## amorphous SiO2 with 1.4 free OH per nm², reaction Si(dmae)2* + Hdmae(g) → Si(dmae)3* + H* (on O) (dmae = 2-dimethylaminoethoxide) at a top Si atom (originally bonded to 4 O), 1.45 nm² cell
r2SCAN+rVV10 results
remark: not checked against measurements; a state is an ion pair, not a neutral adsorbed molecule; a state may be metastable; another Si also takes a fifth neighbour, which the equation doesn't show; crowded by its periodic images; one patch of a glass that a learned potential made; the site is in a strained three-membered ring; the surface is metastable, as it has a lower form
ΔE_uptake of the ligand: -0.92 eV

## hydroxylated (-111) face of monoclinic-phase HfO2 with singly coordinated OH at 2.3 nm⁻² and bridging OH at 2.3 nm⁻², band of the antisymmetric In-C stretch of CH3 bonded to In (one mode per cell) at the reacting site after the step O-H* + InMe3 → O-InMe2* + CH4, simulation cell of 1.3 nm²
DFT (PBEsol) results
remark: such values missed their lab check in r2SCAN+rVV10; another conformer than in r2SCAN+rVV10; noisy force constants; the product may have lower forms
harmonic frequency ω: 519 1/cm